Computed values

| compound | space group | case | functional | remark | result |
|---|---|---|---|---|---|
| amorphous In-Ga oxide (In:Ga = 3:1) | - | O atom (bonded to 2 In and 2 Ga; 2.79 Å from the defect) at an O vacancy with one H 3.6 Å away (charge -1; as H on metal; the missing O was bonded to 3 In and 1 Ga; the metals nearest to the vacant site are Ga at 1.3 Å, In at 1.7 Å, In at 2.6 Å, In at 2.6 Å and In at 3.7 Å) | LAK on r2SCAN geometries | such values missed their lab check; a learned potential made the glass; metals trap two of the electrons, and in HSE06 such forms are almost never as stable as charge +1 | ¹⁷O quadrupolar coupling constant C_Q -2.12 MHz |
| amorphous indium-gallium oxide (1:5 In:Ga) | - | O atom (bonded to 1 In and 2 Ga; 3.83 Å from the defect) at an O vacancy holding two H (charge 0; as two H on metals; the missing O was bonded to 3 Ga; nearest metals Ga at 2.0 Å, Ga at 2.1 Å, Ga at 2.5 Å, Ga at 3.4 Å and In at 3.5 Å) | LAK on r2SCAN geometries | such values missed their lab check; a learned potential made the glass | ¹⁷O quadrupolar coupling constant C_Q 4.48 MHz |
| F on O's site in amorphous InGaZnO4 | - | at an O site originally bonded to Ga at 1.86 Å, In at 2.17 Å, Zn at 2.18 Å, Zn at 2.19 Å | HISS | a learned potential made the glass; not checked against measurements; one site in one model | Fermi level, counted upwards from the conduction band minimum, at which the ion takes two electrons and parts into a neutral O vacancy and a distant ion (charge +1) 0.31 eV |
| wurtzite AlN with Y on 8.33% of the cation sites | - | (0001) film at +2% biaxial strain, one quasi-random Al44Y4N48 cell, uniform polarization reversal through the layered hexagonal structure | DFT-LDA | - | ½ΔP on switching, c-axis component 116.8 μC/cm² |
| 4H-SiC(0001), with one OH on each top Si atom | - | ordered monolayer of the silanetriol C11H27NO3Si (O-H* + R-Si(OH)3 → O-Si(OH)2R* + H2O, R = 11-aminoundecyl), 4.88 molecules per nm², 2 per cell | rev-vdW-DF2 | this kind of calculation missed its lab check; on the hexagonally stacked one of this polytype's two terraces; such changes were mostly too negative; the silanes aren't cross-linked; the uncoated slab has two close forms, which differ in work function | WF shift vs. uncoated substrate (flat-band vacuum-level step) 0.42 eV |
| Pbcn SnO2 (100) slab model (α-PbO2 prototype, 2 cation layers, no substrate) | - | indexed with a = 4.7 Å, b = 5.7 Å, c = 5.2 Å, no adsorbates | r2SCAN+rVV10 | this method missed its lab check | Δd_1,2/d_bulk (cation layers counted from the surface, average of both surfaces) -4.1 % |
| ordered Mg0.125Zn0.875Se | F-43m | Cr interstitial defect, atomically ordered alloy | DD-RSH-CAM | a lower state may be missing; a further charge may be stable; this method missed its lab check | highest thermodynamically stable charge state 2 e; lowest stable charge state 0.00 e |
| aqueous cleavage of the Si-N bond of SiCl(OH)2-NHSiH3 (a cluster model of nitride with leftover Cl) by OH⁻ with N(CH3)4⁺ | - | explicit solvation by 3 extra waters, 1 molar etchant in preassociated form, associative channel | LC-ωPBE-D3(BJ)/SMD//B3LYP-D4 | this method missed its lab check; ωB97M-V's Si-N barriers are far below those from measured etch rates | maximum Gibbs energy rise from the reactants or any minimum to a later transition state at 25 °C 68.0 kJ mol⁻¹; base-10 logarithm of the per-bond Eyring rate in s⁻¹ at 25 °C and a pre-associated etchant concentration of 1 mol L⁻¹ 0.9 |
| reaction Al(C2H5)3* → Al(C2H5)2* + C2H5* on Al-terminated γ-TiAl(110) precovered with 6.6 I per nm² | - | supercell area of 1.37 nm² | harmonic transition-state theory on RPBE//rev-vdW-DF2 | the surface itself rearranges; may include a further rebuilding of the surface; only an estimate, as no saddle converged; may be too fast, as any rise to the separated fragments isn't counted; the reactant is unbound in this method, so this means little | log10 k_fwd (s⁻¹) at 200 °C -13.1; log10 k_fwd (s⁻¹) at 300 °C -9.0; log10 k_fwd (s⁻¹) at 400 °C -6.1 |
| bare GaAs(111)B-(2×2) | - | neutral Si atom on As's site, 1.66 nm² supercell | rev-vdW-DF2//r2SCAN+rVV10 | r2SCAN+rVV10 missed its lab check | 5th-layer-to-adatom segregation energy (negative if favourable) 0.03 eV; segregation energy E(adatom-bearing top-layer site) − E(atomic layer 5) -0.07 eV; segregation energy from the fifth atomic plane to a 3-fold site in the topmost plane (negative means favourable) 0.49 eV; E_seg (atomic layer 5 → 3, negative if favorable) 0.03 eV |
| amorphous gallium-zinc oxide (5:1 Ga:Zn) | - | H atom (neighbours Ga at 1.58 Å (which has 3 O), Ga at 2.02 Å (4 O); nearest O at 2.48 and 2.58 Å) at an O vacancy holding two H (charge +2; as one H on metal and a hydroxyl; the missing O was bonded to 3 Ga; nearest metals Ga at 1.8 Å, Ga at 2.0 Å, Ga at 2.2 Å, Ga at 3.1 Å and Zn at 3.6 Å) | r2SCAN meta-GGA | such values missed their lab check, which had only other elements; a learned potential made the glass | ²H quadrupole coupling constant C_Q 0.083 MHz; EFG tensor asymmetry 0.13 |
| bixbyite Y2O3 | - | Zn at the Y position, charge -2, spin 1/2, on the Y site with 6 O at a mean 2.28 Å, about C1 symmetry, nucleus: O with 4 Y at 2.22 to 2.29 Å, 3.67 Å from the atom with the most spin | PBEsol on HSE06 geometries | this charge is never the stable one | isotropic hyperfine parameter a for ¹⁷O -14.6 MHz; A_dip(¹⁷O) (A∥ = A_iso + 2A_dip) -3.40 MHz; electric quadrupole interaction constant eQV_zz/h of O-17 -0.89 MHz; spin density integrated over the atom's Voronoi cell 0.052 electrons |
| gas-phase dissociative ionization e⁻ + Co(acac)(C2H4) → Co(acac)⁺ + C2H4 + 2 e⁻ | - | acac: acetylacetonato | r2SCAN-D4//ωB97X-D3(BJ) | not checked against measurements | thermodynamic threshold energy at 0 K 8.63 eV |
| ZnO | - | Te at the O position, spin magnetic moments of 1 and 0 μB in charge states +1 and 0, respectively | DD-r2SCAN | - | configuration-coordinate difference ΔQ between the q = +1 and q = 0 equilibrium geometries 2.63 amu^½ Å; largest atomic displacement between the +1 and 0 charge states 0.21 Å |
| MoN | Pnma | Br interstitial defect, lowest-energy site, Br kicks out N and occupies its site, Br coordinated by 6 Mo and 8 N, host N displaced off-lattice | r2SCAN meta-GGA | - | net Bader charge of bromine -0.62 e; Bader atomic volume of bromine 15.2 Å³ |
| Ir(CH2CHCH2)(CO)2* → Ir(CO)2* + CH2CHCH2* on Ir(100) | - | - | r2SCAN+rVV10//rev-vdW-DF2 | this method puts whole depositions too far uphill | reaction energy with each species adsorbed separately -0.35 eV |
| reaction of Ga(OH)F(H2O)–OGa(OH)2(H2O) (model compound for Ga2O3) with HF and the H3O⁺ ion that cleaves the Ga–O linkage in water | - | pathway with the new ligand coordinating to the metal first, 3 additional explicit waters, preformed etchant complex at 1 mol/L | ωB97M-V/C-PCM//B3LYP-D4 | this method missed its lab check; includes the metal's uptake of water; the metal may hold too few waters; forms with a further bridge, which can be much lower, were left out | relative Gibbs energy of the pre-reactive complex (25 °C, separated reactants as zero) -61.7 kJ mol⁻¹; free energy of the Ga–F bond-forming transition state TS1 relative to the isolated reactants at 25 °C -57.3 kJ mol⁻¹; relative Gibbs energy of intermediate 1 (bond intact, new group other than H2O on the metal center, 25 °C, separated reactants = 0) -92.6 kJ mol⁻¹; G_rel of the 2nd TS (H transfer, 25 °C, reference: reactants at infinite separation) -49.7 kJ mol⁻¹; ΔG(separated reactants → Int2) at 25 °C, with the bond still intact and a new ligand other than water on the metal -41.6 kJ mol⁻¹; ΔG(TS3, Ga–O cleavage) vs. separated reactants at 25 °C -44.9 kJ mol⁻¹ |
| TiSi2 | Cmcm | Pd interstitial defect | r2SCAN meta-GGA | - | net Bader charge of palladium -2.40 e; local magnetic moment on Pd 0 μB; trace of the relaxation volume tensor 25.1 Å³; minimum Pd-Si distance 2.22 Å; minimum Pd-Ti distance 2.80 Å |
| ZnEt2 adsorbed on AlN(0001), with three F for every four top Al atoms | - | coverage 1.00 per nm², reacted: split into ZnC2H5 (on F) and C2H5 (on Al), 1 Zn-C bond opened | rev-vdW-DF2//r2SCAN+rVV10 | not checked against measurements; the slab has an unscreened polarization field; other products may be lower | reactive chemisorption energy, gas-phase reference (negative = exothermic) -2.58 eV |
| gas-phase dissociative electron attachment e⁻ + Ru(CO)4(NCMe) → Ru(CO)3(NCMe)⁻ (rearranged) + CO | - | NCMe: acetonitrile | r2SCAN-D4//ωB97X-D3(BJ) | not checked against measurements | thermodynamic threshold energy at 0 K -0.01 eV |
| CoAl | Pm-3m | in hydrostatic tension | RPBE | - | σ_hyd (tensile, mean linear strain 12%) 27.3 GPa; σ_hyd (tensile, mean linear strain 14%) 28.0 GPa; σ_hyd (tensile, mean linear strain 16%) 28.2 GPa; σ_hyd (tensile, mean linear strain 18%) 27.9 GPa; σ_hyd (tensile, mean linear strain 20%) 27.3 GPa |
| rutile (TiO2) | - | O-site vacancy, charge 0, spin 1, about C1 symmetry, nucleus: O with 3 Ti at 1.75 to 2.03 Å, 7.2 Å from the atom with the most spin | HSE06 hybrid DFT | - | smallest-magnitude principal value of the ¹⁷O hyperfine tensor 0.68 MHz; ¹⁷O principal hyperfine coupling constant (middle by magnitude) 3.67 MHz; largest-magnitude principal value of the ¹⁷O hyperfine tensor 4.91 MHz; core-polarization contribution to the ¹⁷O isotropic hyperfine coupling constant -0.69 MHz |
| gas-phase protolysis MoO2(acac)2 + HN(CH3)2 → MoO2(N(CH3)2)(acac) + Hacac | - | Hacac: acetylacetone (enol), acac: acetylacetonate | transition-state theory with Eckart tunneling on ωB97M-V//ωB97X-D3(BJ) | this method missed its lab check on rates | common logarithm of the high-pressure limiting rate coefficient in cm³ molecule⁻¹ s⁻¹ at 100 °C -17.3; common logarithm of the high-pressure limiting rate coefficient in cm³ molecule⁻¹ s⁻¹ at 200 °C -16.9; common logarithm of the high-pressure limiting rate coefficient in cm³ molecule⁻¹ s⁻¹ at 300 °C -16.5; common logarithm of the high-pressure limiting rate coefficient in cm³ molecule⁻¹ s⁻¹ at 400 °C -16.3 |
| hydroxylated α-Al2O3(0001), with 15.3 bridging OH per nm² | - | reaction O-H* + Ga(NMe2)3 → O-Ga(NMe2)2* + HNMe2 (first ligand exchange), 1.37 nm² cell | HSE06-D3(BJ)//r2SCAN+rVV10 | not checked against measurements | energy of adsorption of the unreacted species (exothermic taken as negative) -1.78 eV; reaction energy ΔE at the best site sampled, with reactants and products at infinite separation -1.54 eV |
| interstitial hydrogen near the interface of SiO2 with Si0.75Ge0.25(110) pseudomorphically strained to Si | - | on the a-SiO2 side, 4.3 Å from interface 1, bonds to Si: 1 at charge +1, 1 at charge -1 | r2SCAN meta-GGA | one site in one model; its rebonding leaves an atom further out short of a bond; the same calculation in HSE06 missed its lab check | effective correlation energy U (negative for negative-U behavior), charge state 0 -2.36 eV |
| TiN(111) with a complete O monolayer at the would-be N positions and 1/3 ML of H bound to O | - | C atom (in C6H19N2Si, which has no bond to the surface; bonded to 3 H and N; C-N 1.49 Å; one of 3 alike) of reacted SiMe2(NMe2)2 (turned into C6H19N2Si (with H from the slab, with no bond to the surface)), at a coverage of 1.08/nm² | RPBE ΔSCF on r2SCAN+rVV10 geometries | not checked against measurements; an idealized termination; other products may be lower; the hole is probably overscreened in this small cell; a charge-transfer final state, so the main line may lie higher | C 1s CLS (reference: C bonded to 3 H and N in gaseous BDMADMS, adsorbate-free surface WF added) -0.21 eV |
| m-ZrO2 | - | Ge-Hf pair (Ge_Zr–Hf_Zr), charge -2, atom: Ge with 3 O at 1.94 to 2.03 Å, part of the defect | HSE06 ΔSCF on r2SCAN geometries | such values missed their lab check | Ge 2p core-level binding energy shift relative to substitutional Ge on the Zr site in charge state 0 -2.28 eV |
| Si–B scission in SiH2(OH)–BH3⁻ by NH2O⁻ in aqueous solution (cluster model for boron-doped Si) | - | 3 additional explicit water molecules, 1 M etchant, direct pathway without adduct formation | B3LYP-D4/C-PCM | this method missed its lab check; continuum solvation is poor at so high a charge | increase in Gibbs energy at 25 °C across the pair of points setting the barrier in ωB97M-V 119.4 kJ mol⁻¹ |
| o-HfO2 | Pca21 | Al-N pair (Al_Hf–N_O), charge +1, at a 3-fold site of O, C1 symmetry, local vibrational mode: the only one, mainly a stretch of O-N | PBEsol at r2SCAN's lattice | its lab check passed, but had no case like this | harmonic vibrational wavenumber 940 cm^-1 |
| step in which adsorbed Rh(CH2CHCH2)(CO)2 and adsorbed O react to give adsorbed Rh(CO)2 and adsorbed CH2CHCH2O on Rh(111) | - | - | harmonic transition-state theory on RPBE//rev-vdW-DF2 | a ligand is bound by another atom than usual; the saddle is only one stage's, and another may be higher; DFT didn't follow the whole path | lg(k_rev/s⁻¹) at 300 °C, site-normalised, unit coverages 6.7 |
| interstitial O near the SiO2/Si(110) interface | - | 4.8 Å deep into amorphous SiO2 (interface 1), Q = 0 bonded to 2 Si, Q = -2 bonded to 2 Si, Fermi level at the Si valence band maximum, with respect to O2 molecules | r2SCAN meta-GGA | one site in one model; the defect moves or rebonds away from this site; its depth differs with its charge; not checked against measurements | formation energy, charge state -1 1.55 eV |
| amorphous In-Ga-Zn-O (In:Ga:Zn = 2:3:1) | - | Ga atom (bonded to 5 O; 2.64 Å from the defect) at interstitial H (charge -1; as a hydroxyl; nearest metals Zn at 2.4 Å, Ga at 2.6 Å, In at 2.7 Å, In at 2.8 Å and Ga at 3.0 Å) | HSE06 on r2SCAN geometries | such values missed their lab check; a learned potential made the glass; it may ionize in a larger cell; metals trap two of the electrons, and in HSE06 such forms are almost never as stable as charge +1; the sign means little, as η is near 1 | gallium-71 quadrupolar coupling C_Q -11.3 MHz |